DFT results

intermetallic Y₂Cu₃ (space group Cmce), (010) surface plane; DFT (r2SCAN) (remark: on (010), next to Y); dissociative adsorption barrier of gas-phase CH₄ (r2SCAN): 0.782 eV; r2SCAN activation energy for dissociation of adsorbed CH₄: 0.94 eV; r2SCAN transition-state energy for CH₄ dissociation: 0.78 eV
A15 Nb₃Te, (100) surface plane; DFT (r2SCAN) (remark: on (100), next to Nb); dissociative adsorption barrier of gas-phase CH₄ (r2SCAN): 0.399 eV; r2SCAN activation energy for dissociation of adsorbed CH₄: 0.58 eV; r2SCAN transition-state energy for CH₄ dissociation: 0.40 eV; r2SCAN dissociative adsorption energy of CH₄ (adjacent fragments): -0.95 eV
iron aluminum silicide (Fe₃Al₂Si₃) (space group P1̄), (010) surface plane; DFT (r2SCAN) (remark: on (010), next to Fe); dissociative adsorption barrier of gas-phase CH₄ (r2SCAN): 0.542 eV; r2SCAN transition-state energy for CH₄ dissociation: 0.54 eV
barium osmium boride (BaOsB) (space group P4/nmm), (001) surface plane; DFT (r2SCAN) (remark: on (001), next to Ba); dissociative adsorption barrier of gas-phase CH₄ (r2SCAN): 1.236 eV; r2SCAN transition-state energy for CH₄ dissociation: 1.24 eV